Simulation summary

- ordered In₀.₂Ga₀.₂Al₀.₆P (R3m): r²SCAN hole conductivity effective mass (directional harmonic mean) 0.360 m_0
- Sc₃CoAl₃Si₂ (P6̄2m): GGA-PBEsol average volume per atom 16.1 A^3/atom
- VFeF₆ (R3̄): HSE06 bulk modulus B_0 24 GPa
- LaSc₂In (P4/mmm): HSE06 average volume per atom 27.0 A^3/atom
- Mg₂TiO₄ (Imma): r²SCAN average volume per atom 10.7 A^3/atom
- Ir₅ZnAl₄ (P4/mmm): HSE06 calculated band gap 0.00 eV
- KLi₂F₃ (I4/mmm): PET-MAD-S 1.6 (machine-learned potential) formation energy per atom -3.11 eV atom⁻¹
- NiAuIn₄ (P4/mmm): LDA (remark: doubtful: the cell and its end members may not have kept one structure) ΔH_mix relative to AuIn₂ (Fm3̄m) and NiIn₂ (Fm3̄m) 4.666 meV per atom